Calculations on Sn substituting for Sb in trigonal Ga<sub>3</sub>PAsSb (P3m1) (1 in every 4 substituted) with WC (remark: doubtful) yield a net μ<sub>spin</sub> per cell of 0.001 Bohr magnetons and a largest atomic spin magnetic moment of 0.000 Bohr magnetons.
Calculations on a neutral Si vacancy in SiO2 (Ima2) (36-atom cell) with PBE yield a net μ<sub>spin</sub> per cell of 3.999 Bohr magnetons.
With PBE+D3, we obtain for Si6CN7 (Pm) (close pair) a net μ<sub>spin</sub> per cell of 2 Bohr magnetons and a largest atomic spin magnetic moment of 0.865 Bohr magnetons.
Calculations on Ti substituting for Bi in tetragonal Bi<sub>2</sub>LuO<sub>4</sub>Cl (P4/mmm) (Ti doping level: 12.5%) with PW91 yield a net μ<sub>spin</sub> per cell of 0.938 Bohr magnetons and a largest atomic spin magnetic moment of 0.783 Bohr magnetons.
With PBE, we obtain for Zn substituting for Ga in rhombohedral Al<sub>3</sub>GaO<sub>6</sub> (R3) (1 in every 4 substituted) a net μ<sub>spin</sub> per cell of 1 Bohr magnetons and a largest atomic spin magnetic moment of 0.108 Bohr magnetons.
With r2SCAN, we obtain for In substituting for Sn (site 1 of 2) in CdZnSn2O6 (R3) (1 in 8) (remark: doubtful) a net μ<sub>spin</sub> per cell of 0.000 Bohr magnetons and a largest atomic spin magnetic moment of 0.000 Bohr magnetons.
Calculations on a neutral Ge-site vacancy (site 5 of 5) in monoclinic Ge<sub>5</sub>SiN<sub>8</sub> (Pm) (supercell of 28 atoms) with PBE+D3(BJ) yield a net μ<sub>spin</sub> per cell of 4 Bohr magnetons and a largest atomic spin magnetic moment of 0.375 Bohr magnetons.
With rSCAN, we obtain for La substituting for Hf (site 3 of 3) in HfSiC2 (P3m1) (1 in 12) a net μ<sub>spin</sub> per cell of 1 Bohr magnetons and a largest atomic spin magnetic moment of 0.375 Bohr magnetons.
With PBE+D3(BJ), we obtain for Pb substituting for Al in triclinic AlGaO<sub>3</sub> (P-1) (1 in every 6 substituted) a net μ<sub>spin</sub> per cell of 0.925 Bohr magnetons and a largest atomic spin magnetic moment of 0.221 Bohr magnetons.
With PBE+D3(BJ), we obtain for a neutral Li interstitial defect in trigonal Ti<sub>3</sub>ZrHf<sub>4</sub>S<sub>16</sub> (P-3m1) (supercell of 24 atoms) (remark: doubtful) a net μ<sub>spin</sub> per cell of 0.159 Bohr magnetons and a largest atomic spin magnetic moment of 0.030 Bohr magnetons.
With r2SCAN, we obtain for Te substituting for Se in rhombohedral CrNaSe<sub>2</sub> (R-3m) (1 in every 14 substituted) a net μ<sub>spin</sub> per cell of 21 Bohr magnetons and a largest atomic spin magnetic moment of 2.981 Bohr magnetons.
With r2SCAN, we obtain for Sb substituting for S (site 1 of 4) in monoclinic Zn<sub>3</sub>S<sub>2</sub>Se (Cm) (Sb doping level: 8.33%) a net μ<sub>spin</sub> per cell of 0.999 Bohr magnetons and a largest atomic spin magnetic moment of 0.249 Bohr magnetons.
Calculations on a neutral Si-site vacancy (site 14 of 15) in monoclinic GeSi<sub>15</sub> (Cm) (supercell of 48 atoms) with PBEsol (remark: doubtful) yield a net μ<sub>spin</sub> per cell of 0.250 Bohr magnetons and a largest atomic spin magnetic moment of 0.055 Bohr magnetons.
With AM05, we obtain for a neutral Zr-site vacancy (4-fold site) in tetragonal TiZr<sub>2</sub>HfO<sub>8</sub> (I-4) (supercell of 24 atoms) a net μ<sub>spin</sub> per cell of 2 Bohr magnetons and a largest atomic spin magnetic moment of 0.591 Bohr magnetons.
With LAK, we obtain for P substituting for Te in tetragonal Hg<sub>5</sub>S<sub>4</sub>Te (I-4m2) (1 in every 5 substituted) (remark: doubtful: the moment doesn't fit the electron count, so bands are partly filled on this k-mesh) a net μ<sub>spin</sub> per cell of 0.750 Bohr magnetons and a largest atomic spin magnetic moment of 0.092 Bohr magnetons.
Calculations on a neutral S-site vacancy (site 7 of 12) in monoclinic ZrHf<sub>3</sub>Ca<sub>4</sub>S<sub>12</sub> (Pm) (supercell of 40 atoms) with PBE (remark: doubtful) yield a net μ<sub>spin</sub> per cell of 0.326 Bohr magnetons and a largest atomic spin magnetic moment of 0.143 Bohr magnetons.
With TPSS, we obtain for Ge substituting for Al (site 2 of 3) in rhombohedral Al<sub>2</sub>O<sub>3</sub> (R-3) (Ge doping level: 6.25%) a net μ<sub>spin</sub> per cell of 1 Bohr magnetons and a largest atomic spin magnetic moment of 0.370 Bohr magnetons.
Calculations on a neutral Mo-site vacancy (next to 2 S, 1 Se and 3 Te) in a sheet of Mo<sub>4</sub>SeS<sub>3</sub>Te<sub>4</sub> (supercell of 36 atoms) with LDA (remark: doubtful: the moment doesn't fit the electron count, so bands are partly filled on this k-mesh) yield a net μ<sub>spin</sub> per cell of 1.013 Bohr magnetons and a largest atomic spin magnetic moment of 0.189 Bohr magnetons.
Calculations on Pb substituting for Al (site 2 of 2) in rhombohedral Al<sub>2</sub>B<sub>3</sub>N<sub>5</sub> (R3m) (1 in every 8 substituted) with PBEsol yield a net μ<sub>spin</sub> per cell of 0.998 Bohr magnetons and a largest atomic spin magnetic moment of 0.203 Bohr magnetons.
Calculations on N substituting for O (next to 3 Cd and 1 Sn) in monoclinic SnCdO<sub>3</sub> (C2/m) (N doping level: 8.33%) with PBEsol yield a net μ<sub>spin</sub> per cell of 1.001 Bohr magnetons.
Calculations on Y substituting for Sr in monoclinic CrSrO<sub>4</sub> (1 in every 4 substituted) with PBE yield a net μ<sub>spin</sub> per cell of 0.999 Bohr magnetons and a largest atomic spin magnetic moment of 0.463 Bohr magnetons.
Calculations on Sb substituting for Si in sinoite (Si<sub>2</sub>N<sub>2</sub>O) (1 in every 12 substituted) with PBEsol yield a net μ<sub>spin</sub> per cell of 1 Bohr magnetons and a largest atomic spin magnetic moment of 0.213 Bohr magnetons.
With r²SCAN+D3(BJ), we obtain for Sb substituting for Mg (site 1 of 2) in trigonal Mg<sub>3</sub>H<sub>4</sub>O<sub>5</sub> (P-3m1) (1 in every 12 substituted) a net μ<sub>spin</sub> per cell of 1.001 Bohr magnetons and a largest atomic spin magnetic moment of 0.309 Bohr magnetons.
Calculations on Pb substituting for In (site 1 of 3) in ScInN2 (P3m1) (1 in 9) with r²SCAN+rVV10 (remark: doubtful) yield a net μ<sub>spin</sub> per cell of 0.236 Bohr magnetons and a largest atomic spin magnetic moment of 0.042 Bohr magnetons.